SnSi3O8 (space group Cmmm) by DFT (r2SCAN) (remark: without LO-TO splitting) -> highest optical phonon frequency at Γ 923 cm⁻¹
NiAlAs (space group F-43m) by DFT (LDA) (remark: without LO-TO splitting) -> highest optical phonon frequency at Γ 277 cm⁻¹
PdMn8 (space group I4/mmm), constrained to the PdNi8 lattice by DFT (r2SCAN) (remark: doubtful: a missing or small moment may come from starting with too little spin, or none; without LO-TO splitting) -> highest optical phonon frequency at Γ 325 cm⁻¹
Ba4PI4Br (space group C2/m), under biaxial strain of +1.6% in the (100) plane, other dimensions fixed by DFT (r2SCAN) (remark: without LO-TO splitting) -> highest optical phonon frequency at Γ 201 cm⁻¹